At the r2SCAN+U shifted to the HSE06 gap level, lithium tungsten fluoride (LiWF5) [C2/c, monoclinic] shows a calculated absorption onset energy minus bandgap of 1.69 eV, a lowest photon energy with direct absorption coefficient α_dir ≥ 10 μm⁻¹ of 4.26 eV, an absorption coefficient at 589 nm from direct transitions of 0.00 per μm and an ideal solar cell efficiency η (thickness L = 0.5 μm, direct absorption) of 0.4 %. According to r2SCAN shifted to the HSE06 gap + spin-orbit coupling, Lu2CI2 [R-3m] has a calculated absorption onset energy minus bandgap of 0.90 eV, a lowest photon energy with direct absorption coefficient α_dir ≥ 10 μm⁻¹ of 1.78 eV, an absorption coefficient at 589 nm from direct transitions of 18 per μm and an ideal solar cell efficiency η (thickness L = 0.5 μm, direct absorption) of 10.2 %. According to r2SCAN+U shifted to the HSE06 gap, bismuth cobalt protactinium oxide (BiCoPa2O8) [I-4, tetragonal] has a calculated absorption onset energy minus bandgap of 0.02 eV, a lowest photon energy with direct absorption coefficient α_dir ≥ 10 μm⁻¹ of 3.06 eV, an absorption coefficient at 589 nm from direct transitions of 0.78 per μm and an ideal solar cell efficiency η (thickness L = 0.5 μm, direct absorption) of 17.8 %. According to r2SCAN+rVV10 shifted to the HSE06 gap, RbTlHfS3 [P21/m] has a calculated absorption onset energy minus bandgap of 0.28 eV, a lowest photon energy with direct absorption coefficient α_dir ≥ 10 μm⁻¹ of 3.05 eV, an absorption coefficient at 589 nm from direct transitions of 0.086 per μm and an ideal solar cell efficiency η (thickness L = 0.5 μm, direct absorption) of 14.1 %.